{"compound": "a single Cr adatom on Re(0001)", "method": "r2SCAN+rVV10", "remark": "this method missed its lab check on barriers; functionals disagree on its spin", "Ed (hopping, easiest direction) [eV]": 0.094}
{"compound": "gas-phase dissociative ionization e⁻ + CoCp(CO)(NCMe) → Co(CO)(NCMe)⁺ + Cp + 2 e⁻", "system": "NCMe: acetonitrile", "method": "ωB97M-V//ωB97X-D3(BJ)", "remark": "not checked against measurements; a ground state's spin is unsure", "thermochemical threshold at 0 K [eV]": 8.18}
{"compound": "amorphous phase of In-Ga-Zn-O with 5:1:3 cation stoichiometry", "system": "O atom (bonded to 3 In and 1 Zn; 3.73 Å from the defect) at interstitial H (charge -1; as a hydroxyl; nearest metals In at 2.3 Å, Zn at 2.5 Å, In at 2.5 Å, In at 2.7 Å and Zn at 3.0 Å)", "method": "r2SCAN meta-GGA", "remark": "not checked against measurements; a learned potential made the glass; metals trap two of the electrons, and in HSE06 such forms are almost never as stable as charge +1; includes a lasting rearrangement of the glass; without the cell's charged background, about 0.2 eV higher per unit of positive charge; with the core hole its sign may differ", "initial-state chemical shift of the O 1s binding energy from its mean in the defect-free film [eV]": -0.05, "initial-state contribution to the O 1s binding energy shift, referenced to the same atom with no defect present [eV]": -0.07}
{"compound": "zinc-blende GeSi", "space_group": "F-43m", "system": "Ni on Ge's site", "method": "HSE06 hybrid DFT", "remark": "unreliable, as a larger cell changes the relaxation energy greatly; this method missed its lab check on levels", "relaxation energy for electron capture in charge state 0 [eV]": 0.20}
{"compound": "the aqueous cleavage of the Si-Si bond of SiF2-Si on an edge of a ten-atom cage cut from silicon and capped with H, as on a (100) face (a cluster model of silicon) by acid hydrolysis with H3O⁺", "system": "3 further explicit waters, etchant at 1 mol/L, an alternative to the lowest path found, associative path", "method": "LC-ωPBE-D3(BJ)/SMD//B3LYP-D4", "remark": "this method missed its lab check; rough, as a constrained structure stands in for a saddle; probably too high, as the hydronium must stay beside the bond", "ΔG‡(25 °C, largest rise from reactants or any earlier minimum) [kJ mol⁻¹]": 157.0}
{"compound": "bare W(110) plus 14.2 F/nm²", "system": "one impact of a neutral 25 eV Ar atom, incident along the normal, aimed at a point 0.1 Å from the middle of the widest gap between the top atoms, on a line that passes 1.92 Å from F 1.6 Å above the top and 1.74 Å from F 1.2 Å above the top, slab at 0 K, at the moment of the greatest force on the projectile", "method": "r2SCAN+rVV10 on r2SCAN geometries", "remark": "not checked against measurements; one trajectory, not a mean", "potential energy relative to the slab at rest and the projectile at infinity [eV]": 16.46}
{"compound": "reaction Ni(tmeda)Cl2* → Ni(CH3N(CH2)CH2CH2N(CH3)CH3)Cl2* + H* on Al/Ni-terminated NiAl(110) precovered with 21.9 Ni per nm²", "system": "1.64 nm² cell, tmeda: tetramethylethylenediamine", "method": "RPBE//rev-vdW-DF2", "remark": "may include the slab's own magnetism; the program warned about an electronic state; an adsorbed state may be short-lived; may be bound too weakly, as this method favours another spin", "reaction barrier measured from the adsorbed reactant [eV]": 0.95}
{"compound": "amorphous In-Zn oxide (In:Zn = 5:1)", "system": "H atom (neighbours In at 1.87 Å (which has 5 O), In at 1.88 Å (3 O); nearest O at 2.59 and 2.63 Å) at an O vacancy holding two H (charge 0; as two H on metals; the missing O was bonded to 3 In; nearest metals In at 1.8 Å, In at 2.2 Å, In at 2.3 Å, In at 3.1 Å and In at 3.3 Å)", "method": "r2SCAN meta-GGA", "remark": "such values missed their lab check, which had only other elements; a learned potential made the glass; includes a lasting rearrangement of the glass", "²H C_Q [MHz]": 0.068, "quadrupole asymmetry parameter η": 0.20}
{"compound": "β-Ga2O3", "space_group": "C2/m, #12", "system": "point defect P(O), 4-coordinate O site, mean O–Ga bond length 2.01 Å, spin-only moments 0 μB (charge +5) and 1 μB (charge +4)", "method": "DD-r2SCAN", "remark": "it has rearranged away from the named sites; the same atoms are lower as another defect; one charge is never the lowest (negative U); an unsure charge correction; such values missed their lab check", "Franck–Condon shift dFC in charge state +5, from the geometry of charge state +4 [eV]": 2.45, "Huang–Rhys factor in charge state +5, starting from the geometry of charge state +4": 39, "effective mode energy in charge state +5, one-dimensional +5/+4 configuration coordinate [meV]": 61, "effective mode energy in charge state +4, one-dimensional +5/+4 configuration coordinate [meV]": 37}
{"compound": "theta-TaN", "system": "migration of the C(N)–V(N) pair, path: the lowest for long-range travel within one plane", "method": "r2SCAN meta-GGA", "remark": "not checked against measurements", "migration energy [eV]": 4.67}
{"compound": "gas-phase dissociative ionization e⁻ + ZnMe2(SMe2) → ZnMe2⁺ + Me2S + 2 e⁻", "method": "CCSD(T)//ωB97X-D3(BJ)", "remark": "not checked against measurements", "thermochemical threshold at 0 K [eV]": 9.27}
{"compound": "HF-mediated Si–O bond scission in the SiO2 model cluster SiF3-OSi(OH)3 in water", "system": "plus 2 explicit H2O, etchant conc. 1 M, proceeding associatively", "method": "ωB97M-V/SMD//B3LYP-D4", "remark": "this method missed its lab check", "gas-phase electronic energy term in the Gibbs free energy barrier ΔG‡ at 25 °C [kJ mol⁻¹]": 32.8, "implicit-solvent correction to the activation free energy at 25 °C [kJ mol⁻¹]": -59.4, "zero-point component ΔE_ZPE of the Gibbs activation energy at 25 °C [kJ mol⁻¹]": 9.5, "thermal contribution to the activation enthalpy (excluding zero-point energy) at 25 °C [kJ mol⁻¹]": -2.7, "entropic component of the activation free energy (−TΔS, 25 °C) [kJ mol⁻¹]": 58.1}
{"compound": "amorphous In-Ga-Zn oxide (In:Ga:Zn = 1:3:2)", "system": "O atom (bonded to 2 Ga and 2 Zn; to 2 Ga and 1 Zn without the defect; 3.88 Å from the defect) at interstitial H (charge -1; as a hydroxyl; nearest metals Zn at 2.4 Å, Zn at 2.4 Å, Zn at 2.4 Å, Ga at 2.6 Å and In at 2.7 Å)", "method": "r2SCAN meta-GGA", "remark": "not checked against measurements; a learned potential made the glass; metals trap two of the electrons, and in HSE06 such forms are almost never as stable as charge +1; includes a lasting rearrangement of the glass; without the cell's charged background, about 0.2 eV higher per unit of positive charge; with the core hole its sign may differ", "initial-state chemical shift of the O 1s binding energy from its mean in the defect-free film [eV]": 0.72, "initial-state contribution to the O 1s binding energy shift, referenced to the same atom with no defect present [eV]": 0.75}
{"compound": "amorphous In-Zn oxide (In:Zn = 1:2)", "system": "In atom (with a share of the trapped electrons; neighbours O at 2.06, 2.09 and 2.31 Å; nearest metal Zn at 2.56 Å; 3.11 Å from the defect) at interstitial H (charge -1; as a hydroxyl; nearest metals Zn at 2.5 Å, Zn at 2.7 Å, In at 2.8 Å, Zn at 2.8 Å and In at 3.1 Å)", "method": "r2SCAN meta-GGA", "remark": "a learned potential made the glass; it may ionize in a larger cell; metals trap two of the electrons, and in HSE06 such forms are almost never as stable as charge +1; includes a lasting rearrangement of the glass", "number of s electrons gained within the atom's sphere on introducing the defect": 0.18}
{"compound": "In-Ga-O in the amorphous phase (In:Ga at. ratio 2:1)", "system": "O atom (neighbours In at 2.06 Å (which has 6 O), In at 2.06 Å (7 O), In at 2.08 Å (6 O)), pristine structure from quench run 7, 1 eV line broadening, absolute energy scale set by the measured peak of ZnO", "method": "r2SCAN with half a core hole", "remark": "such values missed their lab check; a learned potential made the glass", "E_onset (O K-edge, σ = 0.25 Mb) [eV]": 531.29, "O K-edge XAS centroid (528–548 eV) [eV]": 538.62, "X-ray absorption peak energy Ep (O K edge, 1st of 5 peaks) [eV]": 532.9, "hν at the 2nd of 5 O K-edge absorption maxima [eV]": 534.8, "O K-edge absorption peak energy (3rd of 5 peaks) [eV]": 537.2, "photon energy of the 4th of 5 absorption maxima at the oxygen K edge [eV]": 538.7}
{"compound": "CuAu-type InGaAs2", "system": "(V(As) + Be(Ga)) complex, In and Ga in alternate (001) planes (the real alloy is mostly random), charge 0, atom: Be with 3 As at 2.21 to 2.23 Å, part of the defect", "method": "r2SCAN meta-GGA", "remark": "the vacancy's electrons may be shared out unevenly", "net Bader charge on Be in the ground state [e]": 1.55}
{"compound": "amorphous Al3O3N network", "system": "reaction Al-N + H2 → Al-H + H-N of one molecule with one Al-N bond, r(Al–N) = 1.93 Å, one bond chosen for a low product energy, attacked AlO_2N_2, leaving NAl_4, angles to the bond 100°, 107°, 107°", "method": "transition-state theory on r2SCAN+rVV10", "remark": "not checked against measurements; a learned potential made the glass; other bonds change too; may be several orders of magnitude too high; the search is unsure in glasses with a metal; no tunnelling or back reaction", "log10(k/s⁻¹) at 25 °C, with the molecule already next to the bond": -4.8, "log₁₀ k_eff (effective rate per bond in s⁻¹, equilibrium with 1 bar gas, 25 °C)": -35.8}
{"compound": "interstitial H at the (-111) twin boundary in monoclinic HfO2", "system": "charge -1e, solute coverage 1/1.32 nm⁻²", "method": "DD-PBE0", "remark": "not checked against measurements; no finite-size charge correction; the two grains differ in potential", "lowest segregation energy relative to an interstitial site in bulk HfO2 (negative = favored) [eV]": -1.62}
{"compound": "GaAs (space group F-43m) doped with 6.9×10²⁰ cm⁻³ Sc occupying 3.12% of the Ga sublattice", "system": "periodic charge-neutral doping, pristine r2SCAN lattice constants, SOC not included", "method": "TASK on r2SCAN geometries", "remark": "not checked against measurements", "center of gravity of the scandium d level in the conduction band referenced to the valence band maximum [eV]": 2.47, "bottom of the Sc d level in the conduction band, measured from the valence band maximum [eV]": 2.17, "Sc d-level top in the CB (relative to VBM) [eV]": 2.91, "fractional occupation of the Sc d level in the conduction band [%]": 0.0, "Sc-projected weight of the Sc d resonance in the conduction band [%]": 52}
{"compound": "amorphous phase of In-Ga-Zn-O with 5:1:6 cation stoichiometry", "system": "Zn atom (bonded to 4 O; 3.58 Å from the defect) at interstitial H (charge +1; as a hydroxyl; nearest metals Zn at 2.4 Å, Ga at 2.5 Å, In at 2.7 Å, In at 2.7 Å and In at 3.0 Å)", "method": "HSE06 on r2SCAN geometries", "remark": "such values missed their lab check; a learned potential made the glass; includes a lasting rearrangement of the glass", "C_Q (e²qQ/h) of ⁶⁷Zn [MHz]": 10.6}
{"compound": "amorphous Ga-Zn-O (Ga:Zn = 1:2) containing one interstitial O2 molecule", "system": "mean across sites adjacent to voids", "method": "HSE06 (relaxed in HSE06)", "remark": "a learned potential made the glass; not checked against measurements, and a related check on crystals missed", "effective U of the defect [eV]": 0.06}
{"compound": "Si(110) surface with each topmost Si atom bonded to one H atom", "system": "etch step F2(g) → F (on the site's neighbour Si) + F (on the site's own Si), with the surface's Si-Si parted (the first reaction of F2 near the Si-Si back bond of (*Si)(*SiH)SiF2; once the site has reacted with 1 HF), simulation cell of 1.25 nm²", "method": "rev-vdW-DF2//r2SCAN+rVV10", "remark": "not checked against measurements", "E_ads of the reactant (negative if bound) [eV]": -0.10, "ΔE (separated reactants → product) [eV]": -7.10}
{"compound": "4H-SiC", "space_group": "P6_3mc, #186", "system": "(Mg(Si) + Ga(Si)) complex, 4H polytype, Si(h) and Si(k) sites, q = 0, S = 3/2, symmetry ~Cs", "method": "PBEsol on HSE06 geometries", "total net spin on carbon atoms [electrons]": 2.66, "total net spin on gallium atoms [electrons]": 0.02, "total net spin on magnesium atoms [electrons]": 0.12, "total net spin on silicon atoms [electrons]": 0.20}
{"compound": "Ti-alloyed polar Pca2₁ HfO2 with Ti on 12.5% of cation sites", "system": "εxx = εyy = +2% referred to the polar phase's (111) plane, this phase's own lowest-energy orientation, one SQS realization, Hf28Ti4O64", "method": "DFT (PBEsol)", "remark": "not checked against measurements", "shortest cell edge in the pseudocubic setting [Å]": 5.007, "intermediate-length cell edge in the pseudocubic setting [Å]": 5.045, "longest edge of the pseudocubic cell [Å]": 5.287}